Calculated properties

compound & method & mass per unit volume [g cm⁻³] & signed distance to the hull of all other phases (positive above) [meV atom⁻¹] & atomisation energy per atom [eV per atom] & D(E$_{F}$) [per eV per atom] \\
\hline
η-Hf$_{4}$Ni$_{2}$O & r²SCAN & 12.88 & 11 & 6.47 & 0.63 \\